First-principles data

Crystal, System, Theory, Remark, Result
"Y-doped layered hexagonal Al0.67Sc0.33N (8.33% of cation sites, layers held flat)", "clamped to the wurtzite phase's (0001) plane at -1% biaxial strain, one quasi-random Al28Sc16Y4N48 cell", r²SCAN+rVV10, -, average AIM (Bader) charge of Al 2.51 e; average AIM (Bader) charge of Sc 1.85 e; average AIM (Bader) charge of Y 1.92 e; average AIM (Bader) charge of N -2.24 e
rock salt AlN with Mg on 12.5% of the cation sites and Mo on 4.17% of the cation sites, "stress-free, one quasi-random Al40Mg6Mo2N48 cell", r²SCAN+rVV10, -, average AIM (Bader) charge of Al 2.54 e; average AIM (Bader) charge of Mg 1.72 e; average AIM (Bader) charge of Mo 2.39 e; average AIM (Bader) charge of N -2.43 e
"Sc-doped layered hexagonal AlN (16.7% of cation sites, layers held flat)", "stress-free, one quasi-random Al40Sc8N48 cell", r²SCAN+rVV10, -, average AIM (Bader) charge of Al 2.52 e; average AIM (Bader) charge of Sc 1.88 e; average AIM (Bader) charge of N -2.41 e
zb-AlN:Er with Er on 8.33% of cation sites, "stress-free, one quasi-random Al44Er4N48 cell", r²SCAN+rVV10, -, average AIM (Bader) charge of Al 2.49 e; average AIM (Bader) charge of Er 1.87 e; average AIM (Bader) charge of N -2.44 e
P21/c monoclinic phase of Hf0.5Zr0.5O2 with Al dopants at 6.25% of cation sites and charge-neutralizing O vacancies at 1.56% of sites, "clamped to the polar phase's (001) plane at -1% biaxial strain, in its own lowest orientation, one quasi-random Hf15Zr15Al2O63 cell", r²SCAN+rVV10, -, average AIM (Bader) charge of Al 2.59 e; average AIM (Bader) charge of Hf 2.71 e; average AIM (Bader) charge of Zr 2.68 e; average AIM (Bader) charge of O -1.37 e
layered hexagonal (held flat) AlN with Mg on 25% of the cation sites and Si on 25% of the cation sites, "stress-free, one quasi-random Al24Mg12Si12N48 cell", r²SCAN+rVV10, -, average AIM (Bader) charge of Al 2.52 e; average AIM (Bader) charge of Mg 1.71 e; average AIM (Bader) charge of Si 3.14 e; average AIM (Bader) charge of N -2.47 e
"zinc- and tantalum-codoped wurtzite AlN, with 4.17% and 2.08% of cation sites occupied, respectively", "stress-free, one quasi-random Al45Zn2TaN48 cell", r²SCAN+rVV10, -, average AIM (Bader) charge of Al 2.50 e; average AIM (Bader) charge of Zn 1.09 e; average AIM (Bader) charge of Ta 2.53 e; average AIM (Bader) charge of N -2.44 e
"calcium- and titanium-codoped wurtzite AlN, with 8.33% and 8.33% of cation sites occupied, respectively", "(0001) film at +2% biaxial strain, one quasi-random Al40Ca4Ti4N48 cell", r²SCAN+rVV10, -, average AIM (Bader) charge of Al 2.49 e; average AIM (Bader) charge of Ca 1.44 e; average AIM (Bader) charge of Ti 2.05 e; average AIM (Bader) charge of N -2.37 e
Pca2_1 ZrO2 with 12.5 cat.% Al filling consecutive cation layers one by one along the a axis and compensating V_O on 3.12% of O sites, "stress-free, Zr28Al4O62 cell", r²SCAN+rVV10, the polar phase is strongly distorted, average AIM (Bader) charge of Al 2.59 e; average AIM (Bader) charge of Zr 2.68 e; average AIM (Bader) charge of O -1.38 e
"Ga-doped layered hexagonal Al0.67Sc0.33N (33.3% of cation sites, layers held flat)", "stress-free, one quasi-random Sc16Al16Ga16N48 cell", r²SCAN+rVV10, -, average AIM (Bader) charge of Al 2.51 e; average AIM (Bader) charge of Ga 1.68 e; average AIM (Bader) charge of Sc 1.89 e; average AIM (Bader) charge of N -2.02 e
"cubic rocksalt (B1) AlN with calcium and tantalum substituting 25% and 12.5% of the cations, respectively", "stress-free, one quasi-random Al30Ca12Ta6N48 cell", r²SCAN+rVV10, -, average AIM (Bader) charge of Al 2.49 e; average AIM (Bader) charge of Ta 2.58 e; average AIM (Bader) charge of Ca 1.42 e; average AIM (Bader) charge of N -2.24 e
Be-doped wurtzite AlN with 18.8% cation substitution and compensating N vacancies on 6.25% of N sites, "stress-free, one quasi-random Al39Be9N45 cell", r²SCAN+rVV10, -, average AIM (Bader) charge of Al 2.49 e; average AIM (Bader) charge of Be 1.72 e; average AIM (Bader) charge of N -2.51 e
antipolar Pbca-ZrO2 with 18.8% of the host cations replaced by aluminum and 4.69% of the oxygen sites left vacant to compensate, "stress-free, one quasi-random Zr26Al6O61 cell", r²SCAN+rVV10, -, average AIM (Bader) charge of Al 2.59 e; average AIM (Bader) charge of Zr 2.68 e; average AIM (Bader) charge of O -1.40 e
wurtzite AlN alloyed with Lu at 16.7% of the cation sites, "(0001) film at +1% biaxial strain, one quasi-random Al40Lu8N48 cell", r²SCAN+rVV10, -, average AIM (Bader) charge of Al 2.49 e; average AIM (Bader) charge of Lu 1.94 e; average AIM (Bader) charge of N -2.40 e
"Y-doped layered hexagonal Al0.75Sc0.25N (8.33% of cation sites, layers held flat)", "clamped to the wurtzite phase's (0001) plane at +2% biaxial strain, one quasi-random Al32Sc12Y4N48 cell", r²SCAN+rVV10, -, average AIM (Bader) charge of Al 2.51 e; average AIM (Bader) charge of Y 1.93 e; average AIM (Bader) charge of Sc 1.87 e; average AIM (Bader) charge of N -2.30 e
"calcium and tantalum co-doped zinc blende AlN, 16.7 at.% Ca and 8.33 at.% Ta on the cation sublattice", "stress-free, one quasi-random Al36Ca8Ta4N48 cell", r²SCAN+rVV10, -, average AIM (Bader) charge of Al 2.48 e; average AIM (Bader) charge of Ta 2.47 e; average AIM (Bader) charge of Ca 1.42 e; average AIM (Bader) charge of N -2.30 e
"antipolar orthorhombic (Pbca) ZrO2 with Al on 3.12% of the cation sites, Y on 3.12% of the cation sites and compensating vacancies on 1.56% of the O sites", "stress-free, one quasi-random Zr30AlYO63 cell", r²SCAN+rVV10, -, average AIM (Bader) charge of Al 2.59 e; average AIM (Bader) charge of Zr 2.69 e; average AIM (Bader) charge of Y 2.25 e; average AIM (Bader) charge of O -1.36 e
NaCl-type Al0.83Sc0.17N with Gd substituting 16.7% of the cations, "stress-free, one quasi-random Al32Sc8Gd8N48 cell", r²SCAN+rVV10, -, average AIM (Bader) charge of Al 2.51 e; average AIM (Bader) charge of Sc 1.89 e; average AIM (Bader) charge of Gd 1.88 e; average AIM (Bader) charge of N -2.30 e
"zinc and hafnium co-doped zinc blende AlN, 25 at.% Zn and 25 at.% Hf on the cation sublattice", "stress-free, one quasi-random Al24Zn12Hf12N48 cell", r²SCAN+rVV10, -, average AIM (Bader) charge of Al 2.49 e; average AIM (Bader) charge of Hf 2.30 e; average AIM (Bader) charge of Zn 1.07 e; average AIM (Bader) charge of N -2.08 e
"Sc-doped layered hexagonal AlN (25% of cation sites, layers held flat)", "clamped to the wurtzite phase's (0001) plane at +2% biaxial strain, one quasi-random Al36Sc12N48 cell", r²SCAN+rVV10, -, average AIM (Bader) charge of Al 2.52 e; average AIM (Bader) charge of Sc 1.86 e; average AIM (Bader) charge of N -2.35 e
layered hexagonal (held flat) AlN with Mg on 16.7% of the cation sites and Ta on 8.33% of the cation sites, "clamped to the wurtzite phase's (0001) plane at +3% biaxial strain, one quasi-random Al36Mg8Ta4N48 cell", r²SCAN+rVV10, -, average AIM (Bader) charge of Al 2.52 e; average AIM (Bader) charge of Mg 1.70 e; average AIM (Bader) charge of Ta 2.55 e; average AIM (Bader) charge of N -2.39 e
"Al0.67Sc0.33N:Ti,C (rock salt, Ti cation fraction 2.08%, C anion fraction 2.08%)", "stress-free, one quasi-random Al31Sc16TiCN47 cell", r²SCAN+rVV10, -, average AIM (Bader) charge of Al 2.52 e; average AIM (Bader) charge of Sc 1.89 e; average AIM (Bader) charge of Ti 2.00 e; average AIM (Bader) charge of N -2.29 e; average AIM (Bader) charge of C -2.58 e
wurtzite AlN alloyed with La at 8.33% of the cation sites, "(0001) film at -2% biaxial strain, one quasi-random Al44La4N48 cell", r²SCAN+rVV10, -, average AIM (Bader) charge of Al 2.49 e; average AIM (Bader) charge of La 1.79 e; average AIM (Bader) charge of N -2.44 e
"B-doped layered hexagonal AlN (4.17% of cation sites, layers held flat)", "stress-free, one quasi-random Al46B2N48 cell", r²SCAN+rVV10, -, average AIM (Bader) charge of Al 2.53 e; average AIM (Bader) charge of B 2.23 e; average AIM (Bader) charge of N -2.52 e
wurtzite AlN alloyed with Sc at 27.1% of the cation sites, "(0001) film at 0% biaxial strain, one quasi-random Al35Sc13N48 cell", r²SCAN+rVV10, -, average AIM (Bader) charge of Al 2.50 e; average AIM (Bader) charge of Sc 1.88 e; average AIM (Bader) charge of N -2.33 e
wurtzite AlN alloyed with Gd at 4.17% of the cation sites, "stress-free, one quasi-random Al46Gd2N48 cell", r²SCAN+rVV10, -, average AIM (Bader) charge of Al 2.50 e; average AIM (Bader) charge of Gd 1.87 e; average AIM (Bader) charge of N -2.47 e
wurtzite AlN alloyed with La at 33.3% of the cation sites, "(0001) film at 0% biaxial strain, one quasi-random Al32La16N48 cell", r²SCAN+rVV10, -, average AIM (Bader) charge of Al 2.47 e; average AIM (Bader) charge of La 1.79 e; average AIM (Bader) charge of N -2.24 e
"zinc- and hafnium-codoped wurtzite AlN, with 8.33% and 8.33% of cation sites occupied, respectively", "(0001) film at -2% biaxial strain, one quasi-random Al40Zn4Hf4N48 cell", r²SCAN+rVV10, -, average AIM (Bader) charge of Al 2.50 e; average AIM (Bader) charge of Zn 1.09 e; average AIM (Bader) charge of Hf 2.31 e; average AIM (Bader) charge of N -2.37 e
wurtzite AlN with Mg on 8.33% of the cation sites and Zr on 8.33% of the cation sites, "(0001) film at +2% biaxial strain, one quasi-random Al40Mg4Zr4N48 cell", r²SCAN+rVV10, -, average AIM (Bader) charge of Al 2.49 e; average AIM (Bader) charge of Mg 1.70 e; average AIM (Bader) charge of Zr 2.31 e; average AIM (Bader) charge of N -2.41 e
zb-Al0.75Sc0.25N:La with La on 2.08% of cation sites, "stress-free, one quasi-random Al35Sc12LaN48 cell", r²SCAN+rVV10, -, average AIM (Bader) charge of Al 2.48 e; average AIM (Bader) charge of Sc 1.86 e; average AIM (Bader) charge of La 1.75 e; average AIM (Bader) charge of N -2.31 e
zinc blende AlN with Mg on 4.17% of the cation sites and V on 2.08% of the cation sites, "stress-free, one quasi-random Al45Mg2VN48 cell", r²SCAN+rVV10, -, average AIM (Bader) charge of Al 2.49 e; average AIM (Bader) charge of V 2.00 e; average AIM (Bader) charge of Mg 1.69 e; average AIM (Bader) charge of N -2.45 e
wurtzite AlN alloyed with Y at 8.33% of the cation sites, "(0001) film at +3% biaxial strain, one quasi-random Al44Y4N48 cell", r²SCAN+rVV10, -, average AIM (Bader) charge of Al 2.49 e; average AIM (Bader) charge of Y 2.00 e; average AIM (Bader) charge of N -2.45 e